Compound  Case  Method  Remark  Desorption energy of the gas-phase product [eV]
SiO₂ (amorphous, free surface OH: 1.4 nm⁻²)  etch step (*O)2Si(OH)2 + H2O(g) + H2O(g) → (*O)Si(OH)3 + *OH + H2O(g) (H2O breaking the Si-O back bond, with a second H2O as the proton's relay; once the site has reacted with 1 H2O), reacting Si initially has O nearest neighbors at 1.61, 1.63, 1.63 and 1.64 Å and loses its bond to the one at 1.61 Å, 1.45 nm² cell  rev-vdW-DF2//r2SCAN+rVV10  not checked against measurements; a better way to the gas may need less; one patch of a glass that a learned potential made; one site of one small amorphous model; the surface is metastable, as it has a lower form  0.37